Compound	Space group	Theory	Calculated minimum direct energy gap [eV]
VO	P6_3/mmc	r2SCAN+U	2.16